Ruddlesden-Popper SrGd2Al2O7: calculated and measured properties

Lattice constant a. Calculations give 3.703 Å with DFT (PBEsol) and 3.743 Å with PBE+U. Experiment gives 3.707 Å (Sr3Ti2O7 type, powder).